First-principles data

With PET-OMat-S (machine-learned potential), we obtain for BeZnGe2P2As2 (P1) an atomic volume of 20 Å^3/atom.
Calculations on cubic Zn₄LaCa (No. 216) with PET-OMat-S (machine-learned potential) yield a lowest zone-centre optic mode frequency (negative when imaginary) of 97.95 cm^-1.